r2SCAN+rVV10 predicts that Fr₂ZnS₂ [Ibam] has an elastic constant C11 of 33.3 GPa, an elastic constant C12 of 16.9 GPa, an elastic constant C13 of 15.2 GPa, an elastic constant C22 of 43.4 GPa, an elastic constant C23 of 11.8 GPa and an elastic constant C33 of 66.0 GPa.
r2SCAN predicts that Fe5Co3 [Pmmm] has an iron 3d occupation number per atom of 6.7, a centroid of the occupied Fe 3d PDOS (EF = 0) of -2.90 eV, a cobalt 3d occupation number per atom of 7.8 and a centroid of the occupied Co 3d PDOS (EF = 0) of -2.71 eV.
r2SCAN+rVV10 predicts that Rb3KU2Se6 [C2/m] has an occupied U 5f band center relative to the valence band maximum of -0.78 eV, a selenium 4p occupation number per atom of 4.7 and an occupied Se 4p band center relative to the valence band maximum of -2.18 eV.
r2SCAN+rVV10 shifted to the HSE06 gap gives KS₂ [I4̄2d] a refractive index at 589 nm (E ⊥ c) of 2.14 and a refractive index along the c axis at 589 nm of 1.90.
r2SCAN gives D022 HfGa3 [I4/mmm] a main component Vzz of the EFG tensor at Hf of -3.98 ×10²¹ V/m², an EFG asymmetry (Hf) of 0.00, an absolute value of the nuclear quadrupole coupling constant of hafnium of 324 MHz and a position of the highest-frequency peak in the hafnium NQR spectrum of 69.4 MHz.
r2SCAN predicts that K₂SrCu(NO₂)₆ [Fmmm] has a formation energy of -0.85 eV/atom.
r2SCAN predicts that TaNbAuZn [Cmm2] has a volume-normalised absorption cross-section of a small spherical particle in water over 400–700 nm of 15 μm²/μm³ and a volume-normalised absorption cross-section of a small spherical particle in water over 700–1350 nm of 3.9 μm²/μm³.
r2SCAN predicts that the 151Eu nuclear gamma resonance (NGR) spectrum of Ba₂EuReO₆ [I4/m] has a Eu IS vs. EuF₃ of -4.4 mm/s.
r2SCAN gives Sr₂Ru₅B₄ [Fmmm] a mean Bader atomic volume of strontium of 16.7 Å³, a mean Bader atomic volume of ruthenium of 17.4 Å³ and a mean Bader atomic volume of boron of 9.7 Å³.
r2SCAN+U predicts that U₃F₁₂·H₂O [Cm] has a mean atoms-in-molecules (AIM) charge on U of 2.96 e, a mean atoms-in-molecules (AIM) charge on O of -1.23 e, a mean atoms-in-molecules (AIM) charge on H of 0.64 e and a mean atoms-in-molecules (AIM) charge on F of -0.75 e.
r2SCAN gives Ti₂PdC [R3̄m] a N_3d(EF) of Ti in states/(eV·Ti atom) of 0.93, a N_4d(EF) of Pd in states/(eV·Pd atom) of 0.23 and a N_2p(EF) of C in states/(eV·C atom) of 0.069.
r2SCAN shifted to the HSE06 gap predicts that Ca₅Ga₂As₆ [Pbam] has a static refractive index n(0) of 3.19, an electronic dielectric constant of 10.2, a 589 nm refractive index of 3.63, a static electronic birefringence of 0.280, a birefringence Δn at 589 nm of 0.182 and a direct absorption edge (α = 1 μm⁻¹) of 1.32 eV.